Calculated properties

At the PBEsol+DMFT level, Ta2NbIr [Fm-3m] shows a largest long-lived d-shell local moment in the paramagnetic state of 0.022 μ_B, a maximum short-time (τ = 0) d-shell moment of 1.670 μ_B and an effective mass enhancement of 1.018.
According to PBEsol, Mg5S3SeTe [R3m] has a wavenumber of the lowest-lying optical phonon at the Brillouin zone centre (negative if imaginary) of 28.30 cm-1.
At the HSE06 level, mercuric cyanamide [P21/c] shows a computed electronic band gap of 3.21 eV.
According to PBEsol, Cs2Al2P2S [C2/m] (-2% isotropic strain within the (001) plane) has a ΔE vs. the undeformed cell of 5.681 meV/atom and a direction-averaged in-plane stress σ_ip (positive for tension) of -1.737 GPa.